compound, symmetry, method, result
Co2P2O7, P2_1/c, r²SCAN+U, Vzz at the Co nucleus -7.55 ×10²¹ V/m²; EFG asymmetry parameter η at the Co site 0.92; Co quadrupolar coupling magnitude 76.7 MHz; highest ν_NQR(Co) 14.9 MHz; Vzz at the P nucleus 6.34 ×10²¹ V/m²; EFG asymmetry parameter η at the P site 0.13
LiTlZrF6, P-31c, r2SCAN, Vzz at the Li nucleus -0.063 ×10²¹ V/m²; EFG asymmetry parameter η at the Li site 0.00; Li quadrupolar coupling magnitude 0.061 MHz; highest ν_NQR(Li) 0.031 MHz; Vzz at the Tl nucleus -5.20 ×10²¹ V/m²; EFG asymmetry parameter η at the Tl site 0.00
Ac3PN5, I4/mcm, r2SCAN, Vzz at the P nucleus -1.15 ×10²¹ V/m²; EFG asymmetry parameter η at the P site 0.00
Mg11Mn2O13, Immm, r²SCAN+U, Vzz at the Mn nucleus -2.28 ×10²¹ V/m²; EFG asymmetry parameter η at the Mn site 0.86; Mn quadrupolar coupling magnitude 18.2 MHz; highest ν_NQR(Mn) 4.93 MHz
Sr2Zn3In5, Ibam, r2SCAN, Vzz at the Sr nucleus 2.20 ×10²¹ V/m²; EFG asymmetry parameter η at the Sr site 0.10; Sr quadrupolar coupling magnitude 16.2 MHz; highest ν_NQR(Sr) 2.70 MHz
Ta3Mo2Rh, Cmmm, r2SCAN, Vzz at the Mo nucleus -5.13 ×10²¹ V/m²; EFG asymmetry parameter η at the Mo site 0.09; Mo quadrupolar coupling magnitude 2.73 MHz; highest ν_NQR(Mo) 0.817 MHz; Vzz at the Rh nucleus 8.61 ×10²¹ V/m²; EFG asymmetry parameter η at the Rh site 0.10
Sc7As3, P6_3mc, r2SCAN, Vzz at the As nucleus -7.16 ×10²¹ V/m²; EFG asymmetry parameter η at the As site 0.61; As quadrupolar coupling magnitude 53.9 MHz; highest ν_NQR(As) 28.6 MHz
Fr2NbBr5Cl, I4mm, r²SCAN+rVV10, Vzz at the Cl nucleus 5.89 ×10²¹ V/m²; EFG asymmetry parameter η at the Cl site 0.00; Cl quadrupolar coupling magnitude 11.6 MHz; highest ν_NQR(Cl) 5.82 MHz
Ca5C2Se, Cm, r2SCAN, Vzz at the Se nucleus 4.09 ×10²¹ V/m²; EFG asymmetry parameter η at the Se site 0.74
SrAg2SiF8, P2/m, r2SCAN, Vzz at the Ag nucleus 10.8 ×10²¹ V/m²; EFG asymmetry parameter η at the Ag site 0.09; Vzz at the Sr nucleus 7.89 ×10²¹ V/m²; EFG asymmetry parameter η at the Sr site 0.97; Sr quadrupolar coupling magnitude 58.2 MHz; highest ν_NQR(Sr) 8.92 MHz
ScRhIn2, I4/mmm, r2SCAN, Vzz at the Sc nucleus 0.27 ×10²¹ V/m²; EFG asymmetry parameter η at the Sc site 0.00; Sc quadrupolar coupling magnitude 1.43 MHz; highest ν_NQR(Sc) 0.306 MHz; Vzz at the Rh nucleus -0.85 ×10²¹ V/m²; EFG asymmetry parameter η at the Rh site 0.00
YCu2Al9, I4_1/amd, r2SCAN, Vzz at the Y nucleus -1.27 ×10²¹ V/m²; EFG asymmetry parameter η at the Y site 0.00; Vzz at the Cu nucleus -1.01 ×10²¹ V/m²; EFG asymmetry parameter η at the Cu site 0.34; Cu quadrupolar coupling magnitude 5.39 MHz; highest ν_NQR(Cu) 2.75 MHz
SrSc4Zn5, P4/mmm, r2SCAN, Vzz at the Sr nucleus -8.60 ×10²¹ V/m²; EFG asymmetry parameter η at the Sr site 0.00; Sr quadrupolar coupling magnitude 63.4 MHz; highest ν_NQR(Sr) 10.6 MHz
Ta5Ru6Ge, Immm, r2SCAN, Vzz at the Ge nucleus -2.27 ×10²¹ V/m²; EFG asymmetry parameter η at the Ge site 0.21; Ge quadrupolar coupling magnitude 10.8 MHz; highest ν_NQR(Ge) 1.79 MHz
Ca2ZnSb2, Pnma, r²SCAN+rVV10, Vzz at the Zn nucleus 2.16 ×10²¹ V/m²; EFG asymmetry parameter η at the Zn site 0.59; Zn quadrupolar coupling magnitude 6.36 MHz; highest ν_NQR(Zn) 1.80 MHz
ScZnGaSi, Pmmm, r2SCAN, Vzz at the Sc nucleus -0.19 ×10²¹ V/m²; EFG asymmetry parameter η at the Sc site 0.95; Sc quadrupolar coupling magnitude 1.00 MHz; highest ν_NQR(Sc) 0.194 MHz; Vzz at the Zn nucleus 2.44 ×10²¹ V/m²; EFG asymmetry parameter η at the Zn site 0.48